Calculated properties

compound & symmetry & theory & mean atomic volume [Å^3/atom] \\
\hline
orthorhombic ScPdAg & #42 & HSE06 & 17.9 \\
hexagonal CsAcSe$_2$ & #194 & r²SCAN & 38.9 \\